formula	system	functional	remark	result
pristine TiN(100)	reaction Mo(PhEt)2 → Mo(PhEt)* + PhEt* (Mo(PhEt)2 = bis(ethylbenzene)molybdenum) at a full inhibitor layer of ethanol (bound by EtOH → C2H5O* + ½ H2; 6.7 per nm²), less one molecule per cell,, A = 1.78 nm², P = 10 Pa	transition-state theory on rev-vdW-DF2//r²SCAN+rVV10	not checked against measurements; from a constrained structure, not a true saddle; with estimated vibrations	log10 of the first-order rate constant for reaction of the adsorbed species, in s⁻¹, at 250 °C -21.0
amorphous Al2O3 with 7.2 OH per nm²	reaction SiPh(OMe)3 → SiPh(OMe)2* + OMe* (SiPh(OMe)3 = trimethoxy(phenyl)silane), 2.22 nm² cell, gas at 10 Pa	transition-state theory on HSE06-D3(BJ)//r²SCAN+rVV10	r2SCAN+rVV10 missed its lab check on sticking probabilities; one patch of a glass that a learned potential made; the slab has a lower form; with estimated vibrations	log10 of the first-order rate constant for reaction of the adsorbed species, in s⁻¹, at 250 °C 1.4
amorphous SiO2 with 4.1 OH/nm²	reaction Mo(CO)6 → Mo(CO)5* + CO at a full inhibitor layer of trimethoxy(propyl)silane (bound by Si(nPr)(OMe)3 + H* → SiC5H13O2* + CH4O; 2.8 per nm²), A = 1.45 nm², P = 10 Pa	transition-state theory on optB88-vdW//r²SCAN+rVV10	not checked against measurements; from a constrained structure, not a true saddle; one patch of a glass that a learned potential made; the slab has a lower form; with estimated vibrations	log10 of the first-order rate constant for reaction of the adsorbed species, in s⁻¹, at 250 °C -24.5
bare (110) face of molybdenum	reaction MoO2Cl2 → MoO2Cl* + Cl* at a full inhibitor layer of butanal (bound by butanal → C4H7O* + ½ H2; 5.9 per nm²), A = 1.54 nm², P = 10 Pa	transition-state theory on rev-vdW-DF2//r²SCAN+rVV10	not checked against measurements; from a constrained structure, not a true saddle; the adsorbed precursor is ionized, so this holds only at about one per cell; the inhibitors move aside, over an unknown barrier; with estimated vibrations	log10 of the first-order rate constant for reaction of the adsorbed species, in s⁻¹, at 400 °C -2.7
bare (0001) face of ruthenium	reaction RuO4 → RuO3* + O* at a full inhibitor layer of trimethylamine (bound by NMe3 → C3H8N* + ½ H2; 3.2 per nm²), A = 1.57 nm², P = 10 Pa	transition-state theory on optB88-vdW//r²SCAN+rVV10	not checked against measurements; from a constrained structure, not a true saddle; with estimated vibrations	log10 of the first-order rate constant for reaction of the adsorbed species, in s⁻¹, at 250 °C 12.8; common logarithm of the rate coefficient for the reverse process (per second) at 250 °C 9.1; log10 of the reaction probability at 250 °C 0.0
amorphous Ta2O5 with 4.7 OH per nm²	reaction HfCp2Me2 → Hf(C5H5)2Me* + Me* (HfCp2Me2 = bis(cyclopentadienyl)dimethylhafnium), 1.27 nm² cell, gas at 10 Pa	transition-state theory on rev-vdW-DF2//r²SCAN+rVV10	this method missed its lab check on sticking probabilities; one patch of a glass that a learned potential made; the slab has a lower form; with estimated vibrations	log10 of the first-order rate constant for reaction of the adsorbed species, in s⁻¹, at 250 °C 6.0
amorphous HfO2 with 6.7 OH per nm²	reaction [I]* + HfCp(NMe2)3 → NMe2* + [I]Hf(C5H5)(NMe2)2 (HfCp(NMe2)3 = (cyclopentadienyl)tris(dimethylamido)hafnium) at a full inhibitor layer of iodoethane (bound by EtI → C2H5* + I*; 1.7 per nm²), 1.19 nm² cell, gas at 10 Pa	transition-state theory on HSE06-D3(BJ)//r²SCAN+rVV10	not checked against measurements; from a constrained structure, not a true saddle; one patch of a glass that a learned potential made; with estimated vibrations	log10 of the first-order rate constant for reaction of the adsorbed species, in s⁻¹, at 250 °C -3.9
amorphous MoO3 with 4.1 × 10¹⁴ OH/cm² (model of Mo native oxide)	reaction hexyne → C6H10* (in which its C bonds to the surface's O; hexyne = 3-hexyne), A = 1.46 nm², P = 10 Pa	transition-state theory on HSE06-D3(BJ)//r²SCAN+rVV10	r2SCAN+rVV10 missed its lab check on sticking probabilities; one patch of a glass that a learned potential made; the path was followed in a higher electronic state; with estimated vibrations	log10 of the first-order rate constant for reaction of the adsorbed species, in s⁻¹, at 250 °C -0.7
bare (111) face of copper	reaction [C6H6N]* + HfCpCl3 → Cl* + [C6H6N]Hf(C5H5)Cl2 (HfCpCl3 = trichloro(cyclopentadienyl)hafnium) at a full inhibitor layer of aniline (bound by aniline → C6H6N* + ½ H2; 5.4 per nm²), less one molecule per cell,, A = 1.48 nm², P = 10 Pa	transition-state theory on optB88-vdW//r²SCAN+rVV10	not checked against measurements; a lower path may exist; with estimated vibrations	log10 of the first-order rate constant for reaction of the adsorbed species, in s⁻¹, at 250 °C -13.7
bare W(110)	reaction MoOF4 → MoOF3* + F* at a full inhibitor layer of acetylacetone (enol) (bound by Hacac → C5H7O2* + ½ H2; 2.7 per nm²), 1.48 nm² cell, gas at 10 Pa	transition-state theory on rev-vdW-DF2//r²SCAN+rVV10	not checked against measurements; other bonds change too; the adsorbed precursor is ionized, so this holds only at about one per cell; with estimated vibrations	log10 of the first-order rate constant for reaction of the adsorbed species, in s⁻¹, at 400 °C 9.5; log10 of the gross forward rate per site in s⁻¹ at 400 °C, not corrected for the reverse reaction 3.5
hydroxylated m-ZrO2(-111), bridging OH coverage 4.5 nm⁻²	reaction O-[C5H13O2Si]* + Ru(EtCp)2 → O-Ru(EtCp)* + [C5H13O2Si]EtCp* (Ru(EtCp)2 = bis(ethylcyclopentadienyl)ruthenium) at a full inhibitor layer of trimethoxy(propyl)silane (bound by Si(nPr)(OMe)3 + H* → SiC5H13O2* + CH4O; 2.3 per nm²), less one molecule per cell,, A = 1.33 nm², P = 10 Pa	transition-state theory on optB88-vdW//r²SCAN+rVV10	not checked against measurements; with estimated vibrations	log10 of the first-order rate constant for reaction of the adsorbed species, in s⁻¹, at 250 °C -23.6
amorphous Si3N4 with 4.3 NH2 and 4.3 NH per 100 Å² of surface	reaction N-H* + Mo(MeCp)(CO)2(NO) → N-Mo(CO)2(NO)* + MeCpH (Mo(MeCp)(CO)2(NO) = dicarbonyl(methylcyclopentadienyl)(nitrosyl)molybdenum) at a full inhibitor layer of acetylacetone (enol) (bound by Hacac + NH2* → C5H7O2* + NH3; 3.4 per nm²), less one molecule per cell,, A = 1.16 nm², P = 10 Pa	transition-state theory on ωB97M-V//r²SCAN+rVV10	not checked against measurements; an unconfirmed saddle; its edge-sharing tetrahedra may be unusually reactive; one patch of a glass that a learned potential made; the slab has a lower form; with estimated vibrations	log10 of the first-order rate constant for reaction of the adsorbed species, in s⁻¹, at 250 °C -14.6
AlN(0001) surface terminated by NH2 on three quarters of the top Al and by NH3 on the remaining quarter	reaction N-H* + MoCp2H2 → N-MoH(C5H5)2* + H2 (MoCp2H2 = bis(cyclopentadienyl)dihydridomolybdenum), A = 1.00 nm², P = 10 Pa	transition-state theory on rev-vdW-DF2//r²SCAN+rVV10	this method missed its lab check on sticking probabilities; a higher saddle may lie on the way; an upper limit; the polar slab has an unscreened field; with estimated vibrations	log10 of the first-order rate constant for reaction of the adsorbed species, in s⁻¹, at 250 °C -20.8
Si(100)-(2×1), with one H on each dimer atom	reaction Si-H* + Hf(MeCp)2Me(OMe) → Si-Hf(MeCp)2Me* + MeOH (Hf(MeCp)2Me(OMe) = methoxo(methyl)bis(methylcyclopentadienyl)hafnium), 1.18 nm² cell, gas at 10 Pa	transition-state theory on HSE06-D3(BJ)//r²SCAN+rVV10	r2SCAN+rVV10 missed its lab check on sticking probabilities; a lower path may exist; the saddle may be that of another motion; with estimated vibrations	log10 of the first-order rate constant for reaction of the adsorbed species, in s⁻¹, at 250 °C -1.1
amorphous WO3 surface bearing 4.1 OH groups per square nanometer, a model of the native oxide on W metal	reaction RuCpEt(CO)2 → Ru(C5H5)(CO)2* + Et* (RuCpEt(CO)2 = dicarbonyl(cyclopentadienyl)(ethyl)ruthenium), A = 1.46 nm², P = 10 Pa	transition-state theory on HSE06-D3(BJ)//r²SCAN+rVV10	r2SCAN+rVV10 missed its lab check on sticking probabilities; from a constrained structure, not a true saddle; one patch of a glass that a learned potential made; with estimated vibrations	log10 of the first-order rate constant for reaction of the adsorbed species, in s⁻¹, at 250 °C 4.0